Simulation summary

tetragonal Rb₂SiH₅F [I4mm, #107] by PBEsol => calculated VBM–CBM gap 2.7 eV
Sc3AlO [Pm-3m], neutral Al-on-Sc antisite, 40-atom cell by PBEsol => DOS near EF (about ±0.4 eV) 0.646 states/eV per atom
tetragonal PtCo₂ (110) surface [I4/mmm, #139], slab thickness = 9.3 Å by PBEsol => E_surf 2.6 J/m2
PdIn2 [I4/mcm] by r²SCAN => formation energy -0.4 eV atom⁻¹